{"formula": "Pt4Co5Fe", "sg": "Amm2", "xc": "r2SCAN", "net magnetization [Bohr magnetons per atom]": 1.44}
{"formula": "Ni2Co7Ir", "sg": "C2/m", "case": "(100) slab, 12.5 Å film", "xc": "PBEsol", "net magnetization [Bohr magnetons per atom]": 1.33}